[ωB97M-V//r²SCAN+rVV10] amorphous SiO2 with 4.1 OH per nm², reaction O-H* + O-ZnMe* → (O)2Zn* + CH4 (later ligand exchange; following O-H* + ZnMe2 → O-ZnMe* + CH4; the grafted Zn is bonded to one O of the surface), 1.45 nm² cell (remark: r2SCAN+rVV10 missed its lab check on barriers; may be largely strain; one patch of a glass that a learned potential made): activation barrier = 1.37 eV, reverse barrier (from the adsorbed products) = 1.42 eV